| formula | symmetry | theory | median energy of optical transitions [eV] |
|---|---|---|---|
| CdAs₂ (cadmium diarsenide) | I4₁22, #98 | mBEEF | 3.345 |